DFT results

Formula  System  Theory  Remark  Result
β-phase Si$_{3}$N$_{4}$(0001) with surface group densities of 6.0 nm⁻² (NH$_{2}$) and 6.0 nm⁻² (NH)  reaction N-Ta(NtBu)(NEt2)2* + NH3 → N-Ta(NtBu)(NH2)(NEt2)* + HNEt2 (co-reactant's ligand exchange; following N-H* + Ta(NtBu)(NEt2)3 → N-Ta(NtBu)(NEt2)2* + HNEt2; the grafted Ta is bonded to one NH of the surface), 1.50 nm² slab cell  ωB97M-V//r2SCAN+rVV10  r2SCAN+rVV10 missed its lab check on barriers  activation barrier from the adsorbed state 1.12 eV; relative energy of the transition state (zero = separated reactants) 0.58 eV; reverse activation energy from the adsorbed products 0.52 eV; overall energy barrier including desorption (largest rise from any state to a later one) 1.12 eV
clean Si(001)-2×1 with +1.5% in-plane biaxial strain  reaction AsH3(g) → AsH2* + H* (dissociative adsorption) at the two atoms of one dimer (bare Si and bare Si), 2.44 nm² slab cell  rev-vdW-DF2//r2SCAN+rVV10  r2SCAN+rVV10 missed its lab check on barriers  activation barrier from the adsorbed state 0.52 eV; relative energy of the transition state (zero = separated reactants) -0.33 eV; energy barrier of the reverse step 1.99 eV
amorphous SiO2 with 4.1 OH per nm²  reaction C4H10O3P* + H2 → BuPO3H2 + H* at a full inhibitor layer of butylphosphonic acid (bound by BuPO3H2 + OH* → PC4H10O3* + H2O; 3.4 per nm²), 1.45 nm² cell  optB88-vdW//r2SCAN+rVV10  r2SCAN+rVV10 missed its lab check on layers' densities and losses; one patch of a glass that a learned potential made; the slab has a lower form  E$_{a}$ from the adsorbed state 1.60 eV; ΔE$_{TS}$ (vs. separated reactants) 1.42 eV; ΔE, separated reactants → adsorbed products 0.50 eV; reaction energy to the fully separated products, referenced to the separated reactants 2.08 eV; desorption energy E$_{des}$ of the gas-phase product 1.58 eV
pristine (100) surface of TiN  reaction Ru(EtCp)(dmpd) → Ru(dmpd)* + EtCp* (Ru(EtCp)(dmpd) = (2,4-dimethylpentadienyl)(ethylcyclopentadienyl)ruthenium) at a full inhibitor layer of pyridine (bound by pyridine → C5H4N* + ½ H2; 4.5 per nm²), less one molecule per cell,, lateral cell area: 1.78 nm²  r2SCAN+rVV10  not checked against measurements; from a constrained structure, not a true saddle; its electronic state is in doubt  E$_{a}$ from the adsorbed state 6.31 eV
amorphous InGaZnO4 with 6.9 OH per nm²  reaction O-H* + Ru(EtCp)2 → O-Ru(EtCp)* + EtCpH (Ru(EtCp)2 = bis(ethylcyclopentadienyl)ruthenium), 1.16 nm² cell  optB88-vdW//r2SCAN+rVV10  r2SCAN+rVV10 missed its lab check on barriers; crowded by its periodic images; one patch of a glass that a learned potential made; the slab has a lower form  E$_{a}$ from the adsorbed state 1.73 eV
amorphous Al$_{2}$O$_{3}$ surface with an OH density of 7.2 nm⁻²  reaction CH3S* + H2 → MeSH + H* at a full inhibitor layer of methanethiol (bound by MeSH + OH* → CH3S* + H2O; 4.5 per nm²), lateral cell area: 1.11 nm²  optB88-vdW//r2SCAN+rVV10  r2SCAN+rVV10 missed its lab check on layers' densities and losses; one patch of a glass that a learned potential made; the slab has a lower form  E$_{a}$ from the adsorbed state 1.63 eV; ΔE$_{TS}$ (vs. separated reactants) 1.50 eV; ΔE, separated reactants → adsorbed products 0.54 eV; reaction energy to the fully separated products, referenced to the separated reactants 1.26 eV; desorption energy E$_{des}$ of the gas-phase product 0.72 eV
hydrogen-terminated Si(001)-2×1 surface  reaction SiH4(g) + H* → SiH3* + H2(g) (exchange with a surface group; the two bonds swap partners) at a surface Ge atom next to Si, 2.36 nm² slab cell  ωB97M-V//r2SCAN+rVV10  not checked against measurements  activation barrier from the adsorbed state 2.73 eV; relative energy of the transition state (zero = separated reactants) 2.46 eV; reverse activation energy from the adsorbed products 2.75 eV; overall energy barrier including desorption (largest rise from any state to a later one) 2.73 eV
H-covered 4H-SiC(0001) with bilayer steps, apart from the reacting sites  reaction SiH3* + H* → SiH2* + H2(g) (elimination from an adsorbed fragment; the group's H leaves with the other site's H, and its Si atom bonds to that site) at an atom of a step's edge and the lower terrace's nearest (C-SiH3 and Si-H), 2.62 nm² slab cell  RPBE//r2SCAN+rVV10  not checked against measurements; a lower path may exist  ΔE‡ (from the start of the path) 2.72 eV; reverse activation energy from the adsorbed products 2.29 eV
a-Ta$_{2}$O$_{5}$  reaction Ta-O + NH3 → Ta-NH2 + H-O of one molecule with one Ta-O bond, single typical site: bond length 2.02 Å, Ta under attack with 6 O neighbors, departing O with 2 Ta neighbors and a bond angle of 167°  rev-vdW-DF2 on r2SCAN+rVV10 geometries  barely checked against measurements; a learned potential made the glass; other bonds change too; probably about 0.2 eV too low, to judge by coupled cluster on molecules; the search is unsure in glasses with a metal; includes the molecule's move from another atom, where it may react more easily; the attacked bond doesn't fully break; a higher saddle may lie on the way  activation energy relative to the molecule's lowest-energy state next to the bond 2.59 eV
a-ZrSiO$_{4}$  reaction Si-O + H2O → Si-OH + H-O of one molecule with one Si-O bond, single representative site, bond length 1.58 Å, bond angle 140° at the leaving O, nearest neighbors 4 O for the attacked Si and 1 Si and 1 Zr for the leaving O  rev-vdW-DF2 on r2SCAN+rVV10 geometries  barely checked against measurements; a learned potential made the glass; other bonds change too; probably about 0.2 eV too low, to judge by coupled cluster on molecules; the search is unsure in glasses with a metal; includes the molecule's move from another atom, where it may react more easily; the attacked bond doesn't fully break  activation energy relative to the molecule's lowest-energy state next to the bond 2.00 eV
hydrogenated amorphous SiC with 42 atomic percent hydrogen (simulated as Si$_{40}$C$_{44}$H$_{60}$)  reaction Si-CH3 + HF → Si-F + CH4 of one molecule with one Si-CH3 bond, at the bond giving the lowest saddle point located  r2SCAN on r2SCAN+rVV10 geometries  barely checked against measurements; the glass is a bond-switching model; probably about 0.2 eV too low, to judge by coupled cluster on molecules  activation energy relative to the molecule's lowest-energy state next to the bond 1.59 eV
bare amorphous HfO2  etch step *Hf + *OH + HCl(g) → *Hf-Cl + H2O(g) (HCl turning OH into H2O; once the site has reacted with 1 HCl), 1.19 nm² cell  rev-vdW-DF2//r2SCAN+rVV10  not checked against measurements; a barrierless path may exist; one patch of a glass that a learned potential made  intrinsic activation energy (relative to the adsorbed reactant) 0.38 eV; apparent activation barrier relative to the separated reactants 0.01 eV; reverse activation energy from the adsorbed products 0.14 eV; overall barrier including desorption (largest rise from any state to a later one) 0.55 eV